Calculations on the band of the rock of CH3 bonded to C (mixed with the twist of CH2 bonded to C and Zn; the 3rd highest in wavenumber of 4 such; 3 modes per cell) at the reacting site after the step ZnEt2 → ZnEt* + Et* on Ru(0001) with hcp-site O at one-quarter-monolayer coverage in a (2×2) arrangement (1.0 nm² surface cell) with r2SCAN+rVV10 (remark: not checked against measurements; the product may have lower forms) yield an integrated IR absorption intensity per cell, polarised along the surface normal of 1.6 km/mol.

With HSE06, we obtain for magnesium substituting for hafnium complexed with nitrogen substituting for oxygen (Mg_Hf–N_O) in monoclinic HfO₂ (charge 0, spin 1/2, on the O site with 3 Hf at a mean 2.08 Å, about C1 symmetry, nucleus: Hf with 6 O at 2.09 to 2.19 Å and 1 N at 2.21 Å, 2.21 Å from the atom with the most spin) (remark: the isotropic part lacks core polarization) a smallest-magnitude principal value of the ¹⁷⁷Hf hyperfine tensor of -23.1 MHz, a hafnium-177 hyperfine interaction tensor eigenvalue with the middle absolute value of -23.9 MHz and a largest-magnitude principal value of the ¹⁷⁷Hf hyperfine tensor of -26.2 MHz.

Calculations on an O atom (neighbours Ga at 1.86 Å (which has 5 O), Ga at 1.86 Å (3 O), Zn at 1.99 Å (5 O); 3.25 Å from the defect) at an O vacancy (charge +1; the missing O was bonded to 3 Ga; nearest metals Ga at 1.9 Å, Ga at 2.1 Å, Ga at 2.9 Å, Ga at 3.0 Å and Zn at 3.5 Å) in amorphous GaZnO_x (Ga/Zn = 5/1) with LAK on r2SCAN geometries (remark: not checked against measurements; a learned potential made the glass; this form is never the stable one in HSE06) yield a Fermi contact coupling A_iso of ¹⁷O of -36.0 MHz, a ¹⁷O hyperfine coupling Axx (smallest-magnitude principal value) of -27.8 MHz, a principal ¹⁷O HFCC (middle in magnitude) of -28.1 MHz and an oxygen-17 principal hyperfine parameter A of largest magnitude of -52.3 MHz.

With DD-r2SCAN, we obtain for boron substituting for silicon complexed with interstitial copper (B_Si–Cuᵢ) in quartz (SiO₂) (P3₂21) (total spin moment of 1 μB in the -1 charge state and 0 μB in the -2 charge state, with a metastable structure in the -2 charge state) (remark: one charge is never the lowest (negative U)) a mass-weighted structural difference ΔQ = (Σ mi ΔR_i²)^½ between charge states -1 and -2 of 2.77 amu^½ Å and a maximum ionic displacement between the -1 and -2 charge states of 0.27 Å.

Calculations on Zn-Te bond breaking by HBr(aq) in ZnTe modeled as a Zn(OH)(H₂O)₂-TeH cluster (route starting with metal binding of the new group, in 1 M pre-associated etchant with 3 extra explicit solvent waters) with ωB97M-V/SMD//B3LYP-D4 (remark: this method missed its lab check; the change with temperature is unreliable; the metal has fewer neighbors than in many solids, so may react far more easily than its film; the metal may hold too few waters; ωB97M-V's barriers on metals are below measured ones) yield a Gibbs free energy barrier at 80 °C (largest rise from the reactants or any preceding minimum) of 43.8 kJ mol⁻¹ and a common logarithm of the transition-state theory (TST) rate per bond per second with 1 molar pre-associated etchant at 80 °C of 6.4.

Calculations on substitutional Cu on the Ga site at a pure-screw threading dislocation (b = c) in GaN (P6₃mc) (pure screw, b = [0001] along its own line, minimum-energy core found, single defect in a cell 10.4 Å long along the line) with dielectric-dependent r2SCAN hybrid on r2SCAN geometries (remark: the same calculation in r2SCAN missed its lab check in Si) yield a defect–dislocation interaction energy at EF = Eg/2 above the VBM, attraction counted as positive, charge +1 at the core and -1 in bulk of 3.23 eV.

Calculations on copper substituting for zinc (Cu_Zn) in zinc-blende ZnS (F4̄3m) (total spin moment of 1 μB in the 0 charge state and 0 μB in the -1 charge state) with DD-r2SCAN (remark: the carrier changes its orbital on the way; from an extrapolated curve; such barriers missed their lab check, and real ones can be far lower) yield a classical barrier to hole trapping by the defect in charge state -1, from configuration-coordinate curves of 1.18 eV.

With HSE06-D3(BJ)//r2SCAN+rVV10, we obtain for the reaction Mg(SCH3)* + F* → Mg vacancy + MgF(SCH3)(g) at a top Mg atom (originally bonded to 5 F) on MgF2(110) (1.58 nm² cell) (remark: not checked against measurements) a desorption energy (E_des) of the etch product of 5.43 eV.

With harmonic transition-state theory on RPBE//rev-vdW-DF2, we obtain for the reaction Co(tmeda)Cl2* → Co(CH3N(CH3)CH2CHN(CH3)CH3)Cl2* + H* on Co/Si-terminated CoSi2(110) (tmeda: tetramethylethylenediamine) (remark: a much lower path may exist; further bonds break past the saddle) a log10 of the forward rate constant in s⁻¹ at 200 °C of 8.2, a log10 of the forward rate constant in s⁻¹ at 300 °C of 9.4, a log10 of the forward rate constant in s⁻¹ at 400 °C of 10.2, a log₁₀(k_−1/s⁻¹), reverse step, per site with θ = 1 for each reacting adsorbate, T = 300 °C of 11.6 and a log10 of the reaction probability per gas-surface collision at 300 °C of -10.8.

Calculations on C on O's site next to Cl on O's site in alpha-Al2O3 (R-3c) (charge 0, spin 1/2, about C1 symmetry, nucleus: O with 4 Al at 1.86 to 1.96 Å, 2.69 Å from the atom with the most spin) with HSE06 yield a l = 1 component of the spin population in the atom's PAW sphere of 0.026 electrons.

Calculations on the gas-phase ligand exchange CuI + SiCl4 → CuCl + SiCl3I with transition-state theory with Eckart tunneling on PW6B95-D3(BJ)//ωB97X-D3(BJ) (remark: not checked against measurements) yield a log10 k_HPL at 100 °C (k in cm³/molecule/s) of -20.1, a log10 k_HPL at 200 °C (k in cm³/molecule/s) of -18.8, a log10 k_HPL at 300 °C (k in cm³/molecule/s) of -17.8 and a log10 k_HPL at 400 °C (k in cm³/molecule/s) of -17.2.

With HSE06, we obtain for oxygen vacancy (V_O) in the vicinity of the Al₂O₃/GaN(0001) interface (1.7 Å into the amorphous Al2O3 from interface 2, the N face, (000-1), of GaN against Al2O3, total charge +1, reaction: H in the O vacancy → the vacancy + H on a nearby anion) (remark: one path at one site in one model; an end point may not be fully relaxed; the path dips below its end; not checked against measurements) a reaction energy of 2.63 eV.